DFT results

CaPtAs [P-6m2], Sr substituting for Ca, 12.5% Sr
functional: r2SCAN
remark: doubtful
density of states within about 0.4 eV of the Fermi level: 0.375 states/eV per atom

tetragonal CaHf$_{4}$Zn$_{5}$ [No. 123], (110)-oriented surface, 9.4 Å thick film
functional: HSEsol
work function: 3.98 eV

orthorhombic La$_{2}$AlSi [No. 38], (010)-oriented surface, 4.5 Å thick film
functional: r2SCAN
theoretical band gap: 0.00 eV

tetragonal Ti$_{2}$ZnSn [No. 123], neutral Sn vacancy, 32 atoms/cell
functional: r2SCAN
mean outward shift of the defect site's first shell of neighbours: -0.061 Å
largest shift of a host atom: 0.075 Å

Mg2Y3In [P-3m1]
functional: PBEsol
density of states within about 0.4 eV of the Fermi level: 0.866 states/eV per atom

tetragonal CrRh$_{2}$ [No. 139], (101)-oriented surface, 12.9 Å thick film
functional: PET-OMat-S (machine-learned potential)
surface energy: 2.45 J/m2

tetragonal MnFe$_{8}$Co$_{3}$Ni$_{4}$ [No. 99]
functional: PBEsol
remark: doubtful
lattice constant a: 2.460 Å
lattice constant c: 28.15 Å

hexagonal ScTi$_{2}$Zn$_{6}$ [No. 191]
functional: PET-MAD-S 1.6 (machine-learned potential)
volume: 15.5 Å³/atom

low-temperature orthorhombic La$_{2}$CuO$_{4}$, Cl replacing O (6-fold site), 1 out of 16
functional: r2SCAN
lattice constant a: 5.498 Å
lattice constant b: 13.21 Å
lattice constant c: 5.648 Å
mean distance from the doped site to its 2 nearest neighbours: 2.236 Å
change in volume per atom: 7.573 %

monoclinic CsKMgPb [No. 6], Sb replacing Pb, 1 out of 12
functional: HSE06
theoretical gap between filled and empty levels: 0.000 eV

monoclinic Ta$_{3}$MoAs$_{4}$P$_{4}$ [No. 8], Pb replacing Ta (next to 5 As, 3 P and 3 Ta), 1 out of 9
functional: r²SCAN+SOC
density of states within about 0.4 eV of the Fermi level: 0.334 states/eV per atom

monoclinic VMoAs$_{4}$ [No. 8]
functional: optPBE-vdW
density of states within about 0.4 eV of the Fermi level: 0.488 states/eV per atom